Calculated properties

- wurtzite zinc oxide [P6₃mc], Li on the Zn site (Li_Zn), charge -1, C3v symmetry, atom: the defect's Li, with 4 O as neighbours: DFT (r2SCAN) on-site force constant (stiffest axis, with all other atoms held) 5.01 eV/Å², on-site force constant (middle axis, with all other atoms held) 4.93 eV/Å², on-site force constant (softest axis, with all other atoms held) 4.64 eV/Å²